Formula  Space group  Case  Theory  Volume [Å³ per atom]
CN  Pnnm  at 8 GPa  r²SCAN  6